Computed values

formula	case	theory	remark	lowest-energy charge state over the entire ZnO bandgap [e]
Si on Zn's site near the interface of amorphous Al2O3 on ZnO(11-20)	2.4 Å from interface 1 on the ZnO side	HISS	one site in one model; shallow levels aren't counted	2